First-principles data

Q: What does r2SCAN+SOC give for Mg incorporated on the Ti sublattice (8-fold site) in hexagonal Ti5NiSb3 (#193) (1 in 20) (remark: doubtful: it includes the strain energy of another functional's geometry)?
A: The substitution energy is 1.29 eV.